First-principles data

formula	space group	case	functional	remark	result
rhodium	Fm-3m	hop of a single Al impurity into an adjacent Rh vacancy, migration path of 2.69 Å, initial-to-final site vector (0, 0.5, 0.5) in crystal coordinates	PBEsol + a wind-force scattering model	the same calculation in r2SCAN missed its lab check; its sign is often wrong in transition metals	electron-wind coefficient K = Z*_wind ρ for current along the jump (negative for a push along the electron flow) 51 uOhm cm
Al2Ti	Cmmm	jump of one host Al atom into a neighboring Al vacancy, 2.86 Å jump with fractional vector 0.5, -0.17, 0, from the 2d Al site to the 4j Al site, with the a axis shorter than b	r2SCAN + a wind-force scattering model	this method missed its lab check; the scattering model may not suit this case; its sign is often wrong in transition metals	electron-wind coefficient K = Z*_wind ρ for current along the jump (negative for a push along the electron flow) -54 uOhm cm; electromigration wind-force coefficient K, Z*_wind × ρ, with j ∥ a (negative = force in the direction of electron flow) 18 uOhm cm; wind-force coefficient for electromigration, K = ρZ*_wind, with j ∥ b (negative = force in the direction of electron flow) -117 uOhm cm
Mo5Si3	I4/mcm	jump of one host Mo atom into a neighboring Mo vacancy, 2.86 Å jump with fractional vector 0, 0.15, -0.5, from the 16k Mo site to an equivalent one	PBEsol + a wind-force scattering model	the same calculation in r2SCAN missed its lab check; its sign is often wrong in transition metals	electron-wind coefficient K = Z*_wind ρ for current along the jump (negative for a push along the electron flow) -220 uOhm cm
dizirconium silicide	I4/mcm	exchange of a host Zr atom with a neighboring Zr vacancy, migration path of 2.96 Å, initial-to-final site vector (-0.32, -0.32, 0) in crystal coordinates	PBEsol + a wind-force scattering model	the same calculation in r2SCAN missed its lab check; not relaxed in its magnetic state; its sign is often wrong in transition metals	electron-wind coefficient K = Z*_wind ρ for current along the jump (negative for a push along the electron flow) 212 uOhm cm
gold	Fm-3m	hop of a single Ti impurity into an adjacent Au vacancy, migration path of 2.92 Å, initial-to-final site vector (0, 0.5, 0.5) in crystal coordinates	r2SCAN + a wind-force scattering model	this method missed its lab check; rough, as its electronic state may switch along the path; the functionals differ widely; not relaxed in its magnetic state	electron-wind coefficient K = Z*_wind ρ for current along the jump (negative for a push along the electron flow) -247 uOhm cm
ruthenium aluminide	Pm-3m	exchange of a host Al atom with a neighboring Al vacancy, migration path of 2.98 Å, initial-to-final site vector (1, 0, 0) in crystal coordinates	r2SCAN + a wind-force scattering model	this method missed its lab check; not relaxed in its magnetic state; its sign is often wrong in transition metals	electron-wind coefficient K = Z*_wind ρ for current along the jump (negative for a push along the electron flow) 141 uOhm cm
ruthenium	P6_3/mmc	hop of a single Al impurity into an adjacent Ru vacancy, migration path of 2.64 Å, initial-to-final site vector (0.33, 0.67, 0.5) in crystal coordinates	LAK + a wind-force scattering model	the same calculation in r2SCAN missed its lab check; its sign is often wrong in transition metals	electron-wind coefficient K = Z*_wind ρ for current along the jump (negative for a push along the electron flow) 69 uOhm cm
zirconium disilicide	Cmcm	exchange of a host Si atom with a neighboring Si vacancy, Si(4c) → Si(4c) jump between equivalent sites, d = 2.6 Å, fractional displacement (-0.5, 0, -0.5), site with nearest neighbor Si at 2.60 Å	RPBE + a wind-force scattering model	the same calculation in r2SCAN missed its lab check; the scattering model may not suit this case; its sign is often wrong in transition metals	electron-wind coefficient K = Z*_wind ρ for current along the jump (negative for a push along the electron flow) -209 uOhm cm
copper	Fm-3m	hop of a single Ru impurity into an adjacent Cu vacancy, migration path of 2.53 Å, initial-to-final site vector (0, 0.5, 0.5) in crystal coordinates	PBEsol + a wind-force scattering model	the same calculation in r2SCAN missed its lab check; not relaxed in its magnetic state	electron-wind coefficient K = Z*_wind ρ for current along the jump (negative for a push along the electron flow) -713 uOhm cm
niobium	Im-3m	hop of a single Ru impurity into an adjacent Nb vacancy, migration path of 2.86 Å, initial-to-final site vector (0.5, 0.5, 0.5) in crystal coordinates	RPBE + a wind-force scattering model	the same calculation in r2SCAN missed its lab check; its sign is often wrong in transition metals	electron-wind coefficient K = Z*_wind ρ for current along the jump (negative for a push along the electron flow) 101 uOhm cm
silver	Fm-3m	hop of a single Si impurity into an adjacent Ag vacancy, migration path of 2.9 Å, initial-to-final site vector (0, 0.5, 0.5) in crystal coordinates	PBEsol + a wind-force scattering model	the same calculation in r2SCAN missed its lab check	electron-wind coefficient K = Z*_wind ρ for current along the jump (negative for a push along the electron flow) -494 uOhm cm
Os2Al3	I4/mmm	exchange of a host Os atom with a neighboring Os vacancy, migration path of 3.03 Å, initial-to-final site vector (0, 0, 0.21) in crystal coordinates	r2SCAN + a wind-force scattering model	this method missed its lab check; its sign is often wrong in transition metals	electron-wind coefficient K = Z*_wind ρ for current along the jump (negative for a push along the electron flow) -235 uOhm cm